DFT results

rhombohedral ordered Sc0.5Al0.5N (R3m)
functional: DFT (r2SCAN)
lowest optical phonon frequency at Γ (imaginary shown as negative): 173.2 1/cm
average lattice thermal conductivity at 300 K: 80.89 W/m-K
in-plane (⊥ c) lattice thermal conductivity at 300 K: 94.16 W/m-K
lattice contribution to the c-axis thermal conductivity at 300 K: 54.35 W/m-K
directionally averaged lattice thermal conductivity at 300 K without isotope scattering: 80.95 W/m-K

δ-hafnium nitride, strained +1.8% in shear between [110] and [001]
functional: LAK
density of electronic states g(E) within roughly 0.2 eV on either side of the Fermi level: 0.298 states/eV per atom
mean Fermi speed: 10.95 10⁵ m/s
E_strain: 1.440 meV atom⁻¹
tangential stress: 2.044 GPa

hexagonal Rh1 Ru1 (P-6m2)
functional: RPA@r2SCAN
formation energy per atom: 0.0 eV/atom

trigonal Ca1 P2 Zn2 (P-3m1)
functional: rev-vdW-DF2
orientationally averaged effective hole mass (harmonic average): 0.213 m₀

tetragonal Au1 Ca1 Ge2 Pd1 (I-4m2)
functional: hybrid DFT (HSE06)
formation energy per atom: -0.6 eV/atom

rhombohedral O6 Sb2 Sn1 Sr1 (R3), at p = 4 GPa
functional: DFT (PBEsol)
lowest optical phonon frequency at Γ (imaginary shown as negative): 102.6 1/cm
mean electronic dielectric constant ε∞: 5.638
direction-averaged n(0): 2.374
linear birefringence (e-ray index minus o-ray index): -0.159

rhombohedral Hg1 Se1 Te3 Zn3 (R3m), at p = 1 GPa
functional: DFT (r2SCAN)
unit-cell parameter a: 4.291 Å
unit-cell edge length c: 42.35 Å
density: 6.334 g cm⁻³
⟨dNN⟩: 2.589 Å
shortest center-to-vertex distance in the Zn coordination polyhedron: 2.440 Å
d_max from Zn to its first coordination shell: 2.632 Å

Sn2GeSi (C2)
functional: DFT (PBEsol)
lowest optical phonon frequency at Γ (imaginary shown as negative): 50.35 1/cm

monoclinic S1 Se1 Te2 Zn4 (Cm), uniaxial strain ∥ [010]: +3%
functional: hybrid DFT (HSE06)
remark: without LO-TO splitting
highest-frequency Γ mode without LO–TO splitting: 292 1/cm

HP3-silicon disulfide, biaxially strained by -0.8% in the (001) plane
functional: MS-PBEl
E_strain: 0.338 meV atom⁻¹
average in-plane stress (tensile positive): -0.232 GPa

tetragonal Au1 Ga1 Se2 (P4_2/m), biaxially strained by +2% in the (110) plane
functional: DFT-LDA
volume per atom: 28 Å3/atom

rhombohedral Mg2 O7 Zn5 (R3m)
functional: PET-MAD-S 1.6 (machine-learned potential)
incompressibility: 140 GPa